Simulation summary

When Co2Ir (P-6m2) is calculated with DFT-PBEsol (remark: not the ground state), the net magnetization is 1.1 μB/atom.
We ran DFT (r2SCAN) on Ba3Sr3As2PBr3 (Cm) (+2.4% biaxial strain in the (010) plane) and found that its computed E$_{g}$^dir is 1.645 eV.
When Ca1 Ga1 Pt2 Ti1 (I$\bar{4}$m2, tetragonal) is calculated with DFT (LDA), the average DOS within approximately ±0.2 eV of the Fermi level is 0.888 states/eV per atom.
We ran DFT-PBEsol on Cd1 Pb5 S6 (P$\bar{3}$m1, trigonal) and found that its E$_{f}$ is -0.6 eV/atom.
We ran WC on γ-CuTi-type TiAg (remark: doubtful) and found that its average DOS within approximately ±0.2 eV of the Fermi level is 0.590 states/eV per atom and its Fermi-surface average of v$_{F}$ is 2.399 10⁵ m/s.
When Al1 Cu2 Mo1 (Cmmm, orthorhombic) is calculated with HSEsol+SOC, the volume per atom is 13 A^3/atom.
When InGa4As5 (Imm2) is calculated with DFT (r2SCAN), the lattice parameter a is 4.063 Å, the unit-cell parameter b is 20.36 Å, the lattice constant c is 5.758 Å, the crystal density is 5.357 g cm⁻³, the mean nearest-neighbour (NN) spacing is 2.469 Å and the average distance between Ga and its 4 nearest neighbours is 2.464 Å.
We ran DFT (r2SCAN) on Rh2 Sc1 Si2 (I4/mmm, tetragonal) (on the lattice of ScCu2Si2) and found that its computed VBM–CBM gap is 0.0 eV.